Gd in place of Ga at the 180° domain wall on (21-30) in wurtzite GaN (an IDB* with a kink every 2½ cells, whose step moves those kinks, charge 0, one defect per 87 Å² of wall) was studied in r2SCAN+rVV10, where its shortest bond of Gd (at its best place at the wall) equals 2.20 Å, its Bader charge of Gd (at its best place at the wall) equals 1.91 e, its shortest bond of Gd (in its preferred domain) equals 2.21 Å and its Bader charge of Gd (in its preferred domain) equals 1.90 e.